LDA predicts that H/I-terminated Si(111) (H:I = 2:1, ε = −2%) has a grafting energy of -0.284 eV per site, an ionisation potential of 4.88 eV and an electron affinity of 4.62 eV.